{"compound": "Pb2Ge3", "space_group": "C2/m", "system": "on the lattice of Sn2Ge3", "method": "r²SCAN", "mean distance to the nearest neighbour [Å]": 2.515, "mean distance from the Pb site to its 4 nearest neighbours [Å]": 2.748}